Computed values

We ran DFT (r2SCAN) on Y8Ge3Se5 (R-3m) (remark: doubtful: it includes the strain energy of another functional's geometry) and found that its ΔH$_{f}$ is -1.8 eV per atom.
When AlB2-type YB2 (P6/mmm) is calculated with DFT (r2SCAN), the unit-cell parameter a is 3.298 angstrom and the c-axis length is 3.866 angstrom. Experimentally, it has a = 3.304, c = 3.846 Å (AlB2 type).
We ran DFT (r2SCAN) on a neutral lutetium-on-iron antisite (12-fold site) in Fe$_{4}$LuB (P6/mmm) (calculated in a cell of 36 atoms) and found that its avg. 1NN radial relaxation around the defect (+ outward, − inward) is 0.112 angstrom and its maximum change in position of a host atom is 0.252 angstrom.
We ran hybrid DFT (HSE06) on P substituting for Ge in Al2GeS (I-42d) (1 in 8) and found that its computed largest gap near E$_{F}$ is 1.693 eV and its computed occupied-unoccupied gap is 0.000 eV.
When ordered Ba$_{0.5}$Sr$_{0.5}$Ge(010) (Pmc2$_{1}$) (6.3 Å thick film) is calculated with r²SCAN+D3(BJ)-ATM, the IP is 2.2 eV.
When a gold atom occupying a titanium lattice site in ilmenite-type TiNiO$_{3}$ (1 of 8 replaced) is calculated with mTASK, the computed occupied-unoccupied gap is 0.000 eV.
When a gallium atom occupying a gold lattice site in Au$_{4}$Ti (C2/m) (1 of 24 replaced) is calculated with DFT (r2SCAN), the substitution energy E$_{sub}$ is 0.7 eV.
When a silver atom occupying a potassium lattice site in CoBaKH$_{6}$ (F$\bar{4}$3m) (1 of 8 replaced) is calculated with rev-vdW-DF2, the computed largest gap near E$_{F}$ is 1.671 eV and the computed occupied-unoccupied gap is 1.671 eV.
When TlOsO$_{3}$(11$\bar{2}$0) (R$\bar{3}$) (8.2 Å thick film) is calculated with DFT (PBEsol), the IP is 4.3 eV.
When a chlorine atom occupying an oxygen lattice site (next to 2 Al and 1 As) in AlAsO$_{4}$ (Cmmm) (1 of 32 replaced) is calculated with hybrid DFT (HSE06), the computed largest gap near E$_{F}$ is 2.538 eV and the computed occupied-unoccupied gap is 0.000 eV.
We ran DFT (PBEsol) on ordered In$_{0.8}$Ga$_{0.2}$P (I$\bar{4}$) and found that its v$_{t}$ (polycrystal) is 2.752 km/s and its Debye temperature from elastic constants is 315.6 K.
We ran DFT-LDA on a neutral Po vacancy in NiPo (P63/mmc) (32-atom cell, Ni-rich) (remark: doubtful: it includes the strain energy of another functional's geometry) and found that its formation enthalpy is 3.0 eV.
When AlCoIrTi (P4mm) is calculated with hybrid DFT (HSE06), the density of states N(E) averaged over approximately E$_{F}$ ± 0.2 eV is 0.312 states/eV per atom and the ⟨v$_{F}$⟩ is 4.353 10⁵ m/s.
When an iridium atom occupying a gallium lattice site in zinc blende GaN (F$\bar{4}$3m) (1 of 16 replaced) is calculated with hybrid DFT (HSE06) (remark: doubtful: it includes the strain energy of another functional's geometry), the substitution energy E$_{sub}$ is 5.8 eV.
We ran TM on a manganese atom occupying a rhodium lattice site in RhIr$_{2}$Mo (Cmcm) (1 of 8 replaced) and found that its density of states N(E) averaged over approximately E$_{F}$ ± 0.4 eV is 0.654 states/eV per atom.
We ran DFT (PBEsol) on a neutral rhodium vacancy (10-fold site) in SnRhHf (P$\bar{6}$2c) (36-atom cell, chemical potentials of the pure elements) and found that its formation enthalpy is 2.8 eV.